First-principles data

| Compound | Space group | Theory | Remark | Magnetic moment [μB per atom] |
|---|---|---|---|---|
| PbZr2O2 | I4/mmm, no. 139 | PBEsol | - | 0.00 |
| ZrPS4Cl | P-1 | r2SCAN+rVV10 | - | 0.00 |
| perovskite-type RbNbO3 | Amm2 | r2SCAN | - | 0.00 |
| NaPb2BiTeSe3 | Pmmm, no. 47 | r2SCAN+rVV10 | - | 0.00 |
| Fe2F7 | Imma | r2SCAN+U | - | 0.11 |
| FeRhO2(SO4) | C222, no. 21 | r2SCAN+U+rVV10 | - | 0.00 |
| TbInZrS5 | P21/c, no. 14 | r2SCAN+rVV10 | 4f moments left out | 0.00 |
| Au2RuMoO6 | P3 | r2SCAN | the magnetic order is undecided | 0.08 |
| Ni3MnFe2O8 | Imma, no. 74 | HSE06 | - | 0.00 |
| La2Sc3Ni5 | P4/nmm | r2SCAN | - | 0.00 |
| NaNiPO4 | Cc, no. 9 | r2SCAN+U | - | 0.00 |
| Mn2FeWO6 | P1, no. 1 | r2SCAN+U+rVV10 | - | 0.00 |